Computed values

Al2BiNi12Sb (space group Fmm2, No. 42); SCAN (remark: doubtful: it includes the strain energy of another functional's geometry); ΔH_mix relative to Ni6AlBi (Pmm2) and Ni6AlSb (Pmm2): 1.766 meV per atom